Computed values

1. Ba2MnNiAs2N (P1), spins up-up-down: DFT (r2SCAN) (remark: doubtful) energy relative to the parallel start 114.2 meV per Mn atom
2. BaSbAsO6 (P-31m): DFT (r2SCAN) volume 14.7 Å³/atom
3. Y5NiSe4 (I4/m), +2.4% biaxial strain in the (001) plane: PBEsol+DMFT calculated band gap 0.00 eV
4. PtFe15 (Pm-3m), +1% uniaxial strain along [001]: DFT (PBEsol) net magnetic moment 2.23 μB/atom